DFT results

Compound  Space group  System  Method  Result
Mg2Os4Si5  Ibam  -  DFT-r2SCAN  magnetic moment 0.0 μB/atom
NaCdSb  Pnma, No. 62  temperature: 900, bands: hse06, carriers: holes, doping: 19  AMSET without the carriers' screening of phonons (r2SCAN's bands fitted to HSE06's, with spin-orbit coupling)  mobility of holes at 900 K by AMSET 18 cm²/(V s); mobility of holes at 900 K by AMSET along the second-best axis 17 cm²/(V s); share of polar phonons in the pure crystal's scattering of holes at 900 K 95 %; rate at which polar phonons scatter holes in the pure crystal at 900 K 159.9 per ps; mobility with 10¹⁹ holes per cm³ at 900 K by AMSET 17 cm²/(V s); conductivity with 10¹⁹ holes per cm³ at 900 K by AMSET 34 S/cm
CaZnTaN₃  Cc, No. 9  -  DFT-HSE06  static dielectric constant 12
Na₂LaTcO₆  P2₁, No. 4  -  DFT-r2SCAN  density 4.84 g/cm³; energy above competing phases 0 meV/atom; cohesive energy 5.19 eV/atom
Hf(SeO₃)₂ (hafnium selenite)  P3̄, No. 147  -  r2SCAN+rVV10  volume 15 Å³/atom
NaCaCu₂O₄  I4/mmm, No. 139  -  DFT-r2SCAN  least plasma energy over polarisations 0.92 eV; ratio of the second-greatest to the greatest of the three principal plasma energies 1; share of sunlight that a flat surface absorbs 60 %; transmittance of daylight through a film 10 nm thick 64 %; plasmonic quality −ε1/ε2 at 633 nm 0.00; reflectance at 633 nm 25 %
ordered GaSb₀.₈P₀.₂  I4̄, No. 82  temperature: 900, bands: hse06, carriers: holes, doping: 19  r2SCAN's bands fitted to HSE06's (with spin-orbit coupling)  band gap of the bands used, in HSE06 with spin-orbit coupling 0.88 eV
HgGeSe  P2₁/m, No. 11  -  r2SCAN+rVV10  ratio of the second-greatest to the greatest of the three principal plasma energies 0.99; share of sunlight that a flat surface absorbs 48 %; transmittance of daylight through a film 200 nm thick 0.00 %; plasmonic quality −ε1/ε2 at 555 nm 0.00; reflectance at 555 nm 52 %; contrast of the reflectance between polarisations at 555 nm 3 points